Calculated properties

With DFT (PBEsol), we obtain for PbRh$_{2}$S$_{6}$ (P-31m, trigonal) a bulk modulus of 90 GPa. Calculations on AuAg2In4 (C2/m) with PET-OMAD-S (machine-learned potential) yield a bulk modulus of 69 GPa. With PET-OMat-S (machine-learned potential), we obtain for Ta4NbW5 (P4/mmm) a bulk modulus of 234 GPa. With DFT (r2SCAN), we obtain for Li2Ga2SiS6 (Cc) a bulk modulus of 35 GPa.